Simulation summary

With HSE06, we obtain for GaIn3N4 (Cm) a calculated smallest valence-to-conduction band separation at the same k-point of 1.06 eV, a calculated energy gap including spin-orbit interaction of 1.06 eV, a ρ_calc of 6.79 g/cc and a decomposition energy (negative if stable) of 102 meV atom⁻¹.